First-principles data

We ran RPA@r2SCAN on triclinic B6As3PSb2 (space group P1, #1) and found that its energy of mixing from B3As2Sb and B3P2Sb in the Imm2 structure is 4.121 meV/atom.